Computed values

Compound & Space group & Method & Result \\
\hline
TlAlS$_{2}$ & #15 & r²SCAN+rVV10 & average partial charge on thallium by Bader partitioning 0.66 e; average partial charge on aluminum by Bader partitioning 2.34 e; average partial charge on sulfur by Bader partitioning -1.50 e \\
C$_{5}$H$_{9}$NO$_{5}$Rh & #2 & r²SCAN+rVV10 & average partial charge on nitrogen by Bader partitioning -1.31 e; average partial charge on hydrogen by Bader partitioning 0.08 e; average partial charge on rhodium by Bader partitioning 1.09 e; average partial charge on carbon by Bader partitioning 1.09 e; average partial charge on oxygen by Bader partitioning -1.19 e \\